DFT (r2SCAN) predicts that an O atom (bonded to 3 In; 3.72 Å from the defect) at interstitial H (charge -1; as a hydroxyl; nearest metals Zn at 2.4 Å, Zn at 2.4 Å, Ga at 2.5 Å, In at 2.9 Å and Ga at 2.9 Å) in low-density a-InGaZnO4 (ρ = 5.53 g/cm³) (remark: such values missed their lab check; a learned potential made the glass; metals trap two of the electrons, and in HSE06 such forms are almost never as stable as charge +1; includes a lasting rearrangement of the glass) has an oxygen-17 quadrupolar coupling C_Q of 3.24 MHz and a η (EFG) of 0.35.